{"compound": "1T'-tantalum(IV) telluride", "system": "tin-on-tellurium substitution (site 1 of 3), doped with 5.56% tin", "method": "rVV10", "density of states within about 0.4 eV of the Fermi level [states/eV per atom]": 0.518}
{"compound": "monoclinic Pd5PtCu4", "space_group": "P2/m", "method": "MS1", "density of states within about 0.4 eV of the Fermi level [states/eV per atom]": 0.830}
{"compound": "GaAlBi2", "space_group": "R3m", "system": "neutral H interstitial, 28-atom cell", "method": "GGA-PBEsol", "density of states within about 0.4 eV of the Fermi level [states/eV per atom]": 0.126}
{"compound": "rhombohedral Zr3N", "space_group": "R-3c", "system": "neutral boron interstitial defect, supercell size: 32 atoms", "method": "r2SCAN+rVV10", "density of states within about 0.4 eV of the Fermi level [states/eV per atom]": 0.693}